orthorhombic BaY$_2$Se$_4$ in Pnma by r2SCAN+rVV10 -> a-axis hole effective mass 0.35 mₑ, effective mass of holes in the c direction 1.4 mₑ, hole effective mass along the b axis 2.1 mₑ
trigonal TlBiMnBr$_6$ in P$\bar{3}$1c by r2SCAN+U+rVV10 -> distance to the convex hull 32 meV atom⁻¹, mass per unit volume 5.07 g/cm³, ΔE$_f$ with SOC -0.917 eV/atom
monoclinic La$_3$CBr$_5$ in C2/c by r2SCAN+rVV10 -> electron density-of-states effective mass 1.3 mₑ, conduction-band effective DOS at 300 K 3.8e+19 per cm³, energy separation to the next conduction band 0.03 eV, hole effective mass m$_h$* 9.6 mₑ, hole DOS effective mass 8.7 mₑ, effective density of states in the valence band at 300 K 6.5e+20 per cm³
tetragonal BaSrIr$_2$N$_2$ in P$\bar{4}$m2 by r2SCAN meta-GGA -> NN Ir–N separation 1.88 Å, NN Sr–N separation 2.71 Å, NN Ba–N separation 2.90 Å